compound & symmetry & functional & result \\
\hline
AgCdScCl6 & #163 & r2SCAN+rVV10 shifted to the HSE06 gap & onset of direct absorption at 1 per μm 4.42 eV; calculated onset above band gap 0.10 eV; onset of direct absorption at 10 per μm 4.63 eV; direct absorption at 589 nm 0.00 per μm; efficiency of an ideal solar cell 0.5 μm thick by direct absorption 0.0 % \\
GdRuRhGe$_2$ & I$\bar{4}$m2, no. 119 & r²SCAN & site moments (Gd) 7.11 μB \\
Sc$_3$Ru & Pnma, no. 62 & r²SCAN & unscreened plasma energy of free electrons 1.76 eV; least unscreened plasma energy over polarisations 1.59 eV; lowest plasmon 11.21 eV; sunlight absorbed by an opaque piece 44 %; daylight through a 10 nm film 23 %; width of hyperbolic range 0.00 eV \\
Sr$_{11}$LaFe$_6$Mo$_6$O$_{36}$ & P1, no. 1 & r2SCAN+U & shear modulus 60.9 GPa; Young's modulus 163 GPa; Poisson ratio 0.34; density 5.78 g/cm³; hydrostatic bulk modulus 166 GPa; universal anisotropy index 1.2 \\